Simulation summary

Formula; Symmetry; Functional; Theoretical maximum gap around the Fermi energy [eV]; Theoretical HOMO-LUMO gap [eV]
AgInGeS4; I-4, no. 82; LDA; 1.468; 1.468